Simulation summary

Within r²SCAN on HSE06 geometries, Hf on La's site next to a vacancy of La in hexagonal La2O3 (P-3m1) (charge -1, spin 1/2, about C1 symmetry, nucleus: La with 7 O at 2.35 to 2.77 Å, 2.5 Å from the atom with the most spin) (remark: this charge is never the stable one; not fully relaxed; the isotropic part lacks core polarization) is found to have an isotropic HFCC for lanthanum-139 of 45.7 MHz and a b(¹³⁹La) (A∥ = a_iso + 2b) of 18.0 MHz.